Al$_7$BN$_8$ in Cm, #8, Y$_{\mathrm{Al}}$, an ordered alloy, on the 4b site with 4 N neighbours at a mean 1.90 Å by r²SCAN -> Y displacement from the ideal lattice site, charge state 0 0.19 Å